Simulation summary

## (001)-oriented polar orthorhombic ZrO2 (space group Pca2_1) between short-circuited titanium-terminated TiN(111) electrodes, 8 cation planes thick, rock-salt TiN strained to fit the film, abrupt single-domain model, polarization counted from cubic fluorite, with 1/2 F added for each outermost cation at its top interface, polarized away from the top interface, at the interface that the polarization points away from
r2SCAN+rVV10 results
remark: not checked against measurements
density of atomic contacts across the interface between film-side F and electrode-side Ti: 7.5 per nm²
minimum F(film)–Ti(electrode) interatomic distance d_min: 2.02 angstrom
average contact length d_avg from fluorine in the film to titanium in the electrode: 2.25 angstrom
density of atomic contacts across the interface between film-side O and electrode-side Ti: 22.5 per nm²
minimum O(film)–Ti(electrode) interatomic distance d_min: 2.07 angstrom
average contact length d_avg from oxygen in the film to titanium in the electrode: 2.16 angstrom